{"formula": "the gas-phase reaction Ga(iPr)3 → GaH(iPr)2 + propene", "xc": "PBE0-D3(BJ)", "imaginary frequency of the transition state (absolute value) [cm-1]": 779, "r‡(C···H), breaking [Å]": 1.675, "r‡(Ga···C), breaking [Å]": 2.169, "forming Ga-H bond length in the transition state [Å]": 1.679}
{"formula": "supported Co5 cluster on CH3-modified SiO2(101) (α-cristobalite phase, Si-CH3 density 4.9 nm⁻²)", "case": "most favorable stacked or standing-up configuration", "xc": "r2SCAN+rVV10", "min. d(Co–Co), intracluster [Å]": 2.23, "distance to the nearest surface H atom [Å]": 1.79, "net atomic charge summed over the cluster, Bader method [e]": 0.08, "total Hirshfeld spin moment of the cluster [μB]": 10.9, "energy to detach the cluster from the support with its shape held frozen (positive if bound) [eV]": 1.03}
{"formula": "the reaction RuH2* → RuH* + H* on Al-terminated RuAl(100)", "xc": "rev-vdW-DF2", "remark": "this method puts whole depositions too far uphill", "reaction energy at infinite separation of the adsorbed species [eV]": 0.81}
{"formula": "gas-phase dissociative electron attachment e⁻ + BCl3(SMe2) → BCl2(SMe2) + Cl⁻", "xc": "B2GP-PLYP-D3(BJ)//ωB97X-D3(BJ)", "remark": "not checked against measurements", "0 K thermochemical threshold energy [eV]": 1.19}
{"formula": "BH2N(C(CH3)(NCH3))(CH3) adsorbed on Co(0001)", "xc": "detailed balance with unit sticking on rev-vdW-DF2", "remark": "this method missed its lab check on binding energies", "log₁₀ of the desorption rate coefficient in s⁻¹ at 200 °C": -5.2, "log₁₀ of the desorption rate coefficient in s⁻¹ at 300 °C": -0.8, "log₁₀ of the desorption rate coefficient in s⁻¹ at 400 °C": 2.2}
{"formula": "zinc-blende GeSi", "sg": "F-43m", "case": "substitutional iron impurity at the germanium site, ordered cell, neutral defect", "xc": "PBEsol (partly with r2SCAN force constants) + T-matrix and Boltzmann transport", "remark": "the same calculation in r2SCAN missed its lab check; from a small supercell, whose images affect the defect strongly; the real, disordered material conducts heat much less well", "defect concentration for a 10% reduction in lattice thermal conductivity at 300 K [per cm³]": 1.5e+19, "defect concentration for a 50% reduction in lattice thermal conductivity at 300 K [per cm³]": 2e+20}
{"formula": "the reaction CH3CHCHCCH* → CH3CCHCCH* + H* on Al/Ir-terminated IrAl(110)", "xc": "r2SCAN+rVV10//rev-vdW-DF2", "remark": "not checked against measurements", "reaction energy at infinite separation of the adsorbed species [eV]": -0.19}
{"formula": "non-crystalline La2O3 layer over a non-crystalline HfO2 underlayer", "case": "O atom (bonded to 4 Hf at 2.14 to 2.33 Å; 3.1 Å into the amorphous HfO2 from the interface) in a stack", "xc": "PBEsol ΔSCF on HSE06 geometries", "remark": "atoms' shifts narrowly missed their lab check; one small model of the interface; includes this model's interface dipole", "O 1s chemical shift from the average binding energy in the bulk-like region of the amorphous La2O3 [eV]": 1.18, "O 1s binding energy shift without final-state screening, measured from the average line inside the amorphous La2O3 [eV]": 0.93, "total minus initial-state O 1s core-level shift (both relative to the mean line inside the amorphous La2O3) [eV]": 0.25}
{"formula": "gas-phase dissociative ionization e⁻ + SiH3(NMe2) → SiH2(NMe2) + H⁺ + 2 e⁻", "xc": "PBE0-D3(BJ)//ωB97X-D3(BJ)", "remark": "not checked against measurements", "0 K thermochemical threshold energy [eV]": 17.19}
{"formula": "short-circuited V(111)/Hf0.5Zr0.5O2(111)/V(111) capacitor with the film in the ferroelectric Pca2_1 phase", "case": "MFM stack with abrupt interfaces, single-domain ordered-alloy FE of 6 cation layers, BCC vanadium strained to the FE lattice, P counted from nonpolar cubic fluorite", "xc": "spin-polarized r2SCAN+rVV10 on geometries relaxed without spin", "remark": "the same calculation in r2SCAN+rVV10 missed its lab check; an electrode reconstructed; includes any change in the interface's bonding", "change in electron Schottky barrier height on polarization reversal (P away from minus toward the electrode) [eV]": -0.21}
{"formula": "O interstitial in an amorphous In-Zn mixed oxide (In:Zn = 1:3 by moles of metal)", "case": "at a site where it rests at charge 0 as a peroxide ion, with O bonded to Zn at 1.94 Å, Zn at 2.08 Å, Zn at 2.15 Å, and O bonded to Zn at 1.99 Å, Zn at 2.14 Å, Zn at 2.29 Å, Fermi level at the conduction band minimum, against ½O2", "xc": "HISS", "remark": "a learned potential made the glass; not checked against measurements, and a related check on crystals missed; one site in one model; includes a lasting rearrangement of the glass", "energy required to form the defect in charge state -2 [eV]": -1.13}
{"formula": "amorphous Ga-Zn oxide (Ga:Zn = 2:1)", "case": "O atom (bonded to 3 Ga; 3.79 Å from the defect) at interstitial H (charge -1; as a hydroxyl; nearest metals Ga at 2.5 Å, Ga at 2.5 Å, Zn at 2.6 Å, Zn at 2.7 Å and Ga at 3.1 Å)", "xc": "LAK on r2SCAN geometries", "remark": "such values missed their lab check; a learned potential made the glass; metals trap two of the electrons, and in HSE06 such forms are almost never as stable as charge +1; includes a lasting rearrangement of the glass", "¹⁷O quadrupole coupling constant (C_Q) [MHz]": 5.17}
{"formula": "Si(100)-(2×1) with H-Si-Si-H surface dimers (one H per dimer atom)", "case": "reaction Mo(PhEt)2 → Mo(PhEt)* + PhEt (with further changes of bonds; Mo(PhEt)2 = bis(ethylbenzene)molybdenum), in-plane cell area 1.18 nm², pressure of the gas 10 Pa", "xc": "transition-state theory on optB88-vdW//r2SCAN+rVV10", "remark": "r2SCAN+rVV10 missed its lab check on sticking probabilities; a lower path may exist; a structure isn't fully relaxed; from a constrained structure, not a true saddle; with estimated vibrations", "log10 γ (γ = reaction probability per collision) at 250 °C": -14.6}
{"formula": "gaseous SiCl(OtBu)", "case": "name: (tert-butoxo)chlorosilicon", "xc": "ωB97M-V//ωB97X-D3(BJ)", "remark": "not checked against measurements", "adiabatic ionization potential [eV]": 8.76}
{"formula": "single Ru_ad on W(110) + 0.5 ML O (2×1 adlayer in 3-fold hollows)", "xc": "transition-state theory on r2SCAN+rVV10", "remark": "this method missed its lab check on barriers; the adatom is metastable, as it's lower once it enters or rearranges the surface", "hopping rate per path in the easiest direction at 25 °C [s⁻¹]": 1.9e-06, "hopping rate per path in the easiest direction at 100 °C [s⁻¹]": 0.0092, "hopping rate per path in the easiest direction at 250 °C [s⁻¹]": 150, "hopping rate per path in the easiest direction at 400 °C [s⁻¹]": 32000}
{"formula": "Cu adatom on fcc Cu(111)", "case": "without surface reconstruction", "xc": "r2SCAN meta-GGA", "remark": "not checked against measurements", "E_f (relative to bulk) [eV]": 0.89}
{"formula": "amorphous Si3N4 with 4.3 NH2 and 4.3 NH per nm²", "case": "Hf(NO3)4 adsorbed, 1.16 nm² cell, gas at 10 Pa", "xc": "transition-state theory on r2SCAN+rVV10", "remark": "not checked against measurements; one patch of a glass that a learned potential made; the slab has a lower form", "log10(equilibrium coverage) of the molecularly adsorbed species at 250 °C, as a fraction of sites and with reactions neglected": 0.0}
{"formula": "amorphous HfO2 with 6.7 OH per 100 Å² of surface", "case": "tetrakis(tert-butoxo)hafnium adsorbed on a full inhibitor layer of butanethiol (bound by BuSH + OH* → C4H9S* + H2O; 3.3 per nm²), less one molecule per cell,, in-plane cell area 1.19 nm², pressure of the gas 10 Pa", "xc": "transition-state theory on HSE06-D3(BJ)//r2SCAN+rVV10", "remark": "not checked against measurements; crowded by its periodic images; one patch of a glass that a learned potential made; with estimated vibrations", "log10(equilibrium coverage) of the molecularly adsorbed species at 250 °C, as a fraction of sites and with reactions neglected": -7.5}
{"formula": "bare TiSi2 (C54) (001)", "case": "reaction Si-[C3H9Si]* + Hf(NMe2)4 → Si-Hf(NMe2)3* + [C3H9Si]NMe2* (Hf(NMe2)4 = tetrakis(dimethylamido)hafnium) at a full inhibitor layer of (dimethylamino)trimethylsilane (bound by SiMe3(NMe2) → SiC3H9* + C2H6N*; 1.3 per nm²), in-plane cell area 1.57 nm², pressure of the gas 10 Pa", "xc": "transition-state theory on rev-vdW-DF2//r2SCAN+rVV10", "remark": "not checked against measurements; other bonds change too; the slab has a lower form; with estimated vibrations", "log10 k_fwd (k_fwd in s⁻¹, adsorbed reactant) at 250 °C": -11.2}
{"formula": "substitutional S at a lattice site 2.2 Å below the stepped Ir(211) surface", "xc": "rev-vdW-DF2", "remark": "metastable, as the impurity lies over 1 eV lower away from the site", "Δz of S from the topmost clean-surface atoms (positive outward) [Å]": -1.87, "off-center displacement of S [Å]": 0.68, "nearest-neighbor S–Ir distance [Å]": 2.25, "QTAIM charge of S [e]": -0.02, "Δr_max (host atoms) [Å]": 0.20}
{"formula": "oxygen vacancy near the a-HfO2/a-InGa3Zn2O8 interface", "case": "2.5 Å into the amorphous InGa3Zn2O8 from interface 1, total charge +1, reaction: H in the O vacancy → the vacancy + H on a nearby anion", "xc": "r2SCAN meta-GGA", "remark": "one path at one site in one model; only H's modes are counted; not checked against measurements", "forward-barrier shift from zero-point motion with hydrogen [eV]": -0.070, "zero-point energy contribution to the forward reaction barrier for deuterium [eV]": -0.049, "zero-point contribution to the barrier of the back reaction with hydrogen [eV]": -0.190, "zero-point energy correction to the reverse barrier for deuterium [eV]": -0.135, "change in reaction energy due to zero-point energy, for hydrogen [eV]": 0.121, "ZPE correction to the reaction energy (D) [eV]": 0.085}
{"formula": "4H-silicon carbide", "sg": "P63mc", "case": "vacancy–hydrogen defect pair (V_C–H_i), 4H polytype, charge 0, spin 1/2, on the quasi-cubic site of C, about Cs symmetry, nucleus: H with 2 Si at 1.56 to 1.75 Å, part of the defect, 1.75 Å from the atom with the most spin", "xc": "HSE06 hybrid DFT", "¹H HFC Axx (principal value of smallest magnitude) [MHz]": -20.0, "¹H A-tensor principal component of second-largest magnitude [MHz]": -82.4, "strongest principal component of the ¹H hyperfine interaction [MHz]": -83.5}
{"formula": "wurtzite-type Zn0.67Mg0.33O with beryllium substituted on 16.7% of the cation sites", "case": "zero stress, one Zn24Mg16Be8O48 SQS supercell, coherent switching path through the planar layered-hexagonal structure", "xc": "r2SCAN+rVV10", "average anion displacement during polarization switching, measured against the cations [Å]": 1.160, "anion effective charge Z_eff averaged over its displacement [e]": -2.00}
{"formula": "slab model of the monoclinic Hf0.5Zr0.5O2 (001) surface (P21/c, free-standing, 8 cation layers)", "case": "2 H2O adsorbed on each side of the slab per 27 Å² cell, alternating Hf and Zr cation planes", "xc": "r2SCAN+rVV10", "remark": "the same calculation in HSE06 missed its lab check; sensitive to the arrangement of H; the k-mesh can miss a band edge", "ionisation potential from the bulk valence band maximum at the higher-vacuum-level face [eV]": 6.48, "ionization energy from the bulk VBM at the surface with the lower vacuum level [eV]": 6.17}